Simulation summary

Q: What does DFT-LDA give for In2NP (No. 156) (P3m1-ordered, unlike-pair fraction 50%) (remark: doubtful: it includes the strain energy of another functional's geometry)?
A: The energy relative to the P3m1 order with 25% unlike pairs is 17.65 meV/atom.

Task: estimate the DFT (PBEsol) result for GaAlN2 (No. 156) (P3m1-ordered, unlike-pair fraction 12%).
Answer: energy relative to the P3m1 order with 25% unlike pairs -0.825 meV/atom

Q: What does r2SCAN-L give for Sc2BiSb (No. 187) (remark: doubtful: it includes the strain energy of another functional's geometry)?
A: The energy relative to the P3m1 order with 25% unlike pairs is 0.097 meV/atom.

Task: estimate the DFT (PBEsol) result for Ga2PSb (No. 156) (P3m1-ordered, unlike-pair fraction 38%).
Answer: energy relative to the P3m1 order with 25% unlike pairs 1.963 meV/atom